{"formula": "amorphous InGaZnO4 of low density (4.75 g/cm³)", "case": "O atom (bonded to 1 In and 2 Ga; 2.95 Å from the defect) at an O vacancy holding one H (charge -1; as H on metal; the missing O was bonded to 2 In and 1 Ga; nearest metals Ga at 1.7 Å, In at 2.6 Å, Ga at 3.2 Å, Zn at 3.3 Å and In at 3.5 Å)", "xc": "HSE06 on r2SCAN geometries", "remark": "such values missed their lab check; a learned potential made the glass; it may ionize in a larger cell; metals trap two of the electrons, and in HSE06 such forms are almost never as stable as charge +1", "¹⁷O quadrupolar coupling constant C_Q [MHz]": 5.74}